Computed values

HfZrMoN3 (space group P63mc), neutral Mo-on-Zr antisite, 48-atom cell
functional: DFT-HSE06
density of states within about 0.4 eV of the Fermi energy: 0.386 states/eV per atom

Cu₆CaSb₄ (space group P3), neutral copper monovacancy (VCu) (10-fold site), cell size N_atoms = 33
functional: DFT-r2SCAN
density of states within about 0.4 eV of the Fermi energy: 0.360 states/eV per atom

Ag₅Cu₃Ti (space group Imm2)
functional: DFT-PBEsol
density of states within about 0.4 eV of the Fermi energy: 0.703 states/eV per atom
spin polarization near EF: 12.63 %
maximum site-projected spin moment: 0.509 μB
energy of mixing ΔE_mix (reference states: TiCu₈ and TiAg₈, both in space group I4/mmm): 80.03 meV atom⁻¹

NiRhTi₂Sb₂ (space group R3m), neutral titanium monovacancy (VTi) (10-fold site), cell size N_atoms = 24
functional: optB88-vdW
density of states within about 0.4 eV of the Fermi energy: 0.137 states/eV per atom